Computed values

Within r2SCAN+rVV10, 2H-WSe2 (space group P63/mmc) with F replacing 1% of the Se atoms (3.2×10²⁰ cm⁻³) (bulk layered crystal, periodic array of neutral dopants, at the undoped r2SCAN+rVV10 lattice, a competing form, site symmetry 3m) (remark: not checked against measurements) is found to have an energy relative to the preferred form with site symmetry m of 0.23 eV, a mean F nearest-neighbour bond length of 2.307 Å, a F off-center displacement of 0.33 Å and a total magnetization per dopant atom of 0.99 μ_B.